Simulation summary

We ran LDA on r2SCAN+rVV10 geometries on a freestanding (-101)-oriented monoclinic ZrO2 (P21/c) thin film with a thickness of 8 cation layers (35 Å² surface cell, 1 NH3 added to each of the top and bottom faces) (remark: not checked against measurements) and found that its surface energy (mean of both faces, relative to the crystal and free NH3 at 0 K) is 0.87 J/m2, its energy relative to the bulk monoclinic (P21/c) phase and free NH3 at 0 K is 239.9 meV per cation and its energy change from the bare film (per NH3 taken up, negative if favorable) is -1.431 eV.
We ran PBEsol ΔSCF on r2SCAN+rVV10 geometries on a C atom (in C6H16HfN2; bonded to 2 H, N and C; C-N 1.45 Å, C-C 1.53 Å) of the adsorbed product of the step O-H* + O-Hf(NEtMe)3* → (O)2Hf(NEtMe)2* + HNEtMe (earlier: Hf(NEtMe)4 binds at O-H and loses NEtMe as HNEtMe) on hydroxyl-terminated α-Al2O3(0001) at a bridging OH coverage of 15.3 nm⁻² (surface coverage 0.73 nm⁻²) (remark: its lab check passed, but had no case like this; the product may have lower forms) and found that its core-level C 1s binding energy (from the vacuum level of the adsorbate-free surface, calibrated to one measured line) is 289.98 eV.
We ran ωB97M-V//ωB97X-D3(BJ) on the gas-phase dissociative ionization e⁻ + Ru(chd)(CO)2 → Ru(CO)2 + chd⁺ + 2 e⁻ (chd: 1,3-cyclohexadiene) (remark: not checked against measurements) and found that its thermochemical threshold energy at 0 K is 10.62 eV.
We ran DFT (LDA) on an α-In2Se3/α-In2Se3 bilayer (top layer fourfold side down, bottom layer fourfold side up, stacking AcBbA BcCaB) (notation starts at the bottom, capitals mark anions, charge added by symmetric dual gating, carriers thermalized at 300 K, structure kept fixed) (remark: not checked against measurements; rough if the carriers fill a light pocket) and found that its Fermi level minus the valence band maximum with 3×10¹³ holes per cm² is 28 meV, its Fermi level minus the valence band maximum with 1×10¹³ holes per cm² is 59 meV, its Fermi level minus the valence band maximum with 0.3×10¹³ holes per cm² is 89 meV, its Fermi level minus the conduction band minimum with 0.3×10¹³ electrons per cm² is 63 meV, its Fermi level minus the conduction band minimum with 1×10¹³ electrons per cm² is 142 meV and its Fermi level minus the conduction band minimum with 3×10¹³ electrons per cm² is 400 meV.
When the Si–H bond-breaking reaction of the model silicon cluster Si(SiH3)F2-H with HF2⁻ in water (associative pathway, 3 additional explicit waters, etchant concentration 1 mol/L) is calculated with ωB97M-V/SMD//B3LYP-D4 (remark: this method missed its lab check), the electronic energy of the reactant complex relative to the separated reactants is -36.3 kJ/mol, the electronic energy of the first transition state relative to the separated reactants (Si-F forms) is -38.6 kJ/mol, the electronic energy of the first intermediate relative to the separated reactants (adduct) is -71.4 kJ/mol, the electronic energy of the second transition state relative to the separated reactants (Si-F forms and H transfer) is -38.9 kJ/mol, the electronic energy of the second intermediate relative to the separated reactants (adduct) is -50.7 kJ/mol and the electronic energy of the third transition state relative to the separated reactants (Si-H breaks and H transfer) is -31.1 kJ/mol.
We ran DFT (r2SCAN) on Th segregant at the Ta-terminated Ir(111)/WC-type TaN(0001) coincidence interface (on the most loosely packed Ir site, 1.02 nm²/solute, 16:13 matched surface cells, rotated 13.9°, TaN strained by 2.7%/2.7%) (remark: not checked against measurements; an idealized interface, with no sites tried inside the TaN) and found that its segregation energy from a substitutional site in bulk Ir (negative if bound) is 1.07 eV.
When the aqueous conversion of [WO2Cl(OH)2(H2O)]⁻ (distorted octahedral, singlet) to [WO3Cl]⁻ (tetrahedral, singlet) (water in the balanced reaction taken as liquid) is calculated with ωB97M-V/SMD//B3LYP-D4 with no outer waters (remark: not checked against measurements), the standard Gibbs energy change at 25 °C is 10.4 kJ/mol.
When the decomposition of chemisorbed or physisorbed CH3C(CH)CH2 to surface-bound CH3C(CH)CH and H on Al/Ni-terminated NiAl(110) is calculated with rev-vdW-DF2, the C-H distance in the transition state (breaking bond) is 1.83 Å, the magnitude of the transition state's imaginary frequency (rigid slab) is 687 cm-1, the net Bader charge on the adsorbate in the transition state is -1.62 e and the zero-point correction to the forward barrier is -0.13 eV.